Computed values

aluminum zirconium lanthanum oxynitride glass (Al0.48Zr0.31La0.21O1.352N0.202)
functional: DFT (r2SCAN)
remark: a learned potential made the glass
static dielectric constant ε_0: 19.0